Computed values

r2SCAN+D3(BJ) predicts that C5Bi4 in R3c, no. 161 has a theoretical band-gap energy of 0.00 eV.
HSE06 gives K3GeSe3 in C2/m a theoretical band-gap energy of 2.86 eV.
HSE06 gives Ag2CdPbS4 in I-42m a theoretical band-gap energy of 0.60 eV.
ωB97X gives BAl2P2As in P3m1 a theoretical band-gap energy of 5.97 eV.
WC gives Ni2GaSi in P4/mmm a theoretical band-gap energy of 0.00 eV.
HSE06 gives AgGeSb in P2_13, no. 198 a theoretical band-gap energy of 0.00 eV.
PBEsol predicts that Cd2CaCs2Te4 in C2/m, no. 12 has a theoretical band-gap energy of 1.51 eV.
HSE06 gives ordered WSe1.5Te0.5 in P3m1, no. 156 (-1.5% isotropic strain within the (0001) plane) a theoretical band-gap energy of 1.38 eV.
r2SCAN+rVV10 gives GaIn5As4Sb2 in C222, no. 21 a theoretical band-gap energy of 0.00 eV.
HSE06 predicts that ordered Hg0.5Zn0.5Se0.5S0.5 in Cc, no. 9 has a theoretical band-gap energy of 1.22 eV.
OFR2 predicts that AlNa2I3 in Immm, no. 71 has a theoretical band-gap energy of 1.78 eV.
PBEsol gives VHf3C4 in Pmmm, no. 47 a theoretical band-gap energy of 0.00 eV.